amorphous InGaO_x (In/Ga = 1/1), Ga atom (bonded to 4 O; 2.80 Å from the defect) at interstitial H (charge -1; as a hydroxyl; nearest metals In at 2.4 Å, In at 2.5 Å, Ga at 2.8 Å, In at 2.9 Å and In at 3.0 Å) by HSE06 on r2SCAN geometries (remark: such values missed their lab check; a learned potential made the glass; it may ionize in a larger cell; metals trap two of the electrons, and in HSE06 such forms are almost never as stable as charge +1; includes a lasting rearrangement of the glass) -> ⁷¹Ga C_Q -12.9 MHz
amorphous InGaZnO4, Ga atom (bonded to 5 O; 3.83 Å from the defect) at interstitial H (charge +1; as a hydroxyl; nearest metals In at 2.3 Å, Ga at 2.4 Å, In at 2.5 Å, Ga at 2.6 Å and Ga at 2.9 Å) by LAK on r2SCAN geometries (remark: such values missed their lab check; a learned potential made the glass) -> ⁷¹Ga C_Q 10.5 MHz
amorphous In-Ga-Zn oxide (In:Ga:Zn = 2:1:1), Ga atom (bonded to 4 O at 1.80 to 1.93 Å) (the lower in coupling of 2 such), defect-free, quenched sample 5 by r2SCAN (remark: such values missed their lab check; a learned potential made the glass) -> ⁷¹Ga C_Q -18.3 MHz, ηQ 0.40
amorphous In-Ga-Zn-O (In:Ga:Zn = 1:3:2), Ga atom (bonded to 4 O at 1.82 to 1.88 Å), defect-free quenched configuration #1 by HSE06 on r2SCAN geometries (remark: such values missed their lab check; a learned potential made the glass; the sign means little, as η is near 1) -> ⁷¹Ga C_Q -15.4 MHz